DFT (r2SCAN) run on Nb3Cd2N [P4132] finished: particle elongation (Gibbs–Wulff construction) = 1, Wulff shape flatness = 1, area fraction of the dominant facet family in the Wulff shape = 41 %, mean surface energy of the equilibrium morphology = 1.91 J/m^2, formation energy of a 5 nm nanoparticle = -0.196 eV atom⁻¹, degree of sphericity of the equilibrium crystal habit = 0.98
DFT (r2SCAN) run on Ti3C [Immm] finished: particle elongation (Gibbs–Wulff construction) = 1.07, Wulff shape flatness = 1.1, area fraction of the dominant facet family in the Wulff shape = 29 %, mean surface energy of the equilibrium morphology = 2.059 J/m^2, formation energy of a 5 nm nanoparticle = -0.238 eV atom⁻¹, degree of sphericity of the equilibrium crystal habit = 0.91
DFT (r2SCAN) run on ZnTeO4 [#14] finished: particle elongation (Gibbs–Wulff construction) = 1.54, Wulff shape flatness = 1.02, area fraction of the dominant facet family in the Wulff shape = 29 %, mean surface energy of the equilibrium morphology = 1.127 J/m^2, formation energy of a 5 nm nanoparticle = -1.151 eV atom⁻¹, degree of sphericity of the equilibrium crystal habit = 0.92
r²SCAN+rVV10 run on chalcopyrite CuTlS2 finished: particle elongation (Gibbs–Wulff construction) = 1, Wulff shape flatness = 1.02, mean surface energy of the equilibrium morphology = 0.56 J/m^2, formation energy of a 5 nm nanoparticle = -0.221 eV atom⁻¹, degree of sphericity of the equilibrium crystal habit = 0.98, contribution of {001} to the surface area of the equilibrium crystal shape (ECS) = 3 %
DFT (r2SCAN) run on AlY4N3 [#194] finished: particle elongation (Gibbs–Wulff construction) = 1.09, Wulff shape flatness = 1, mean surface energy of the equilibrium morphology = 1.48 J/m^2, formation energy of a 5 nm nanoparticle = -1.311 eV atom⁻¹, degree of sphericity of the equilibrium crystal habit = 0.95, contribution of {0001} to the surface area of the equilibrium crystal shape (ECS) = 5.4 %
DFT (r2SCAN) run on DyCr4Al8 [I4/mmm] finished: particle elongation (Gibbs–Wulff construction) = 1.02, Wulff shape flatness = 1, area fraction of the dominant facet family in the Wulff shape = 29 %, mean surface energy of the equilibrium morphology = 1.63 J/m^2, formation energy of a 5 nm nanoparticle = -0.102 eV atom⁻¹, degree of sphericity of the equilibrium crystal habit = 0.96
r²SCAN+rVV10 run on SnHgAg2TeSe3 [#8] (remark: with most of the surface rearranged) finished: particle elongation (Gibbs–Wulff construction) = 1.02, Wulff shape flatness = 1.123, area fraction of the dominant facet family in the Wulff shape = 31 %, mean surface energy of the equilibrium morphology = 0.37 J/m^2, formation energy of a 5 nm nanoparticle = -0.141 eV atom⁻¹, degree of sphericity of the equilibrium crystal habit = 0.92
DFT (r2SCAN) run on Zr8N7 [#12] finished: particle elongation (Gibbs–Wulff construction) = 1, Wulff shape flatness = 1.01, area fraction of the dominant facet family in the Wulff shape = 63 %, mean surface energy of the equilibrium morphology = 1.65 J/m^2, formation energy of a 5 nm nanoparticle = -1.643 eV atom⁻¹, degree of sphericity of the equilibrium crystal habit = 0.82
r²SCAN+rVV10 run on Ca2Ni3Rh [R-3m] finished: particle elongation (Gibbs–Wulff construction) = 1.05, Wulff shape flatness = 1, mean surface energy of the equilibrium morphology = 1.58 J/m^2, formation energy of a 5 nm nanoparticle = -0.042 eV atom⁻¹, degree of sphericity of the equilibrium crystal habit = 0.97
r²SCAN+rVV10 run on CaNdTe2 [P4/mmm] finished: particle elongation (Gibbs–Wulff construction) = 1.02, Wulff shape flatness = 1, mean surface energy of the equilibrium morphology = 0.53 J/m^2, formation energy of a 5 nm nanoparticle = -1.630 eV atom⁻¹, degree of sphericity of the equilibrium crystal habit = 0.81
r²SCAN+rVV10 run on Ti3CrCo2 [Cmmm] finished: particle elongation (Gibbs–Wulff construction) = 1.03, Wulff shape flatness = 1.01, mean surface energy of the equilibrium morphology = 2.504 J/m^2, formation energy of a 5 nm nanoparticle = 0.040 eV atom⁻¹, degree of sphericity of the equilibrium crystal habit = 0.96
r²SCAN+rVV10 run on TcU2 [#65] finished: particle elongation (Gibbs–Wulff construction) = 1.01, Wulff shape flatness = 1, mean surface energy of the equilibrium morphology = 1.929 J/m^2, formation energy of a 5 nm nanoparticle = 0.331 eV atom⁻¹